Simulation summary

When cubic Au3Pd4YO12 (Im-3, cubic) is calculated with DFT (r2SCAN), the n(Y 4d) per atom summed over filled states is 1.0, the centre of gravity of the occupied Y 4d states with respect to the Fermi energy is -4.45 eV, the n(Pd 4d) per atom summed over filled states is 8.2, the centre of gravity of the occupied Pd 4d states with respect to the Fermi energy is -3.81 eV, the n(Au 5d) per atom summed over filled states is 8.8 and the centre of gravity of the occupied Au 5d states with respect to the Fermi energy is -4.77 eV.

We ran DFT (r2SCAN) on hexagonal InPtRhLa (P-6m2, hexagonal) and found that its optical dielectric constant (real part, 633 nm) is -1.6 and its imaginary dielectric function ε_2(633 nm) is 17.

We ran DFT (r2SCAN) on tetragonal Ir2LaAs2 (P4/nmm, tetragonal) and found that its mean Bader basin volume V_Bader of La is 20.1 Å³, its mean Bader basin volume V_Bader of Ir is 20.4 Å³ and its mean Bader basin volume V_Bader of As is 16.2 Å³.

We ran r2SCAN+rVV10 on monoclinic Tl6OSe2 (C2/m, monoclinic) and found that its n(Tl 6s) per atom summed over filled states is 1.7, its centroid of the occupied Tl 6s PDOS (E_VBM = 0) is -5.36 eV, its n(Tl 6p) per atom summed over filled states is 1.0, its centroid of the occupied Tl 6p PDOS (E_VBM = 0) is -3.68 eV, its n(O 2p) per atom summed over filled states is 4.9 and its centroid of the occupied O 2p PDOS (E_VBM = 0) is -2.92 eV.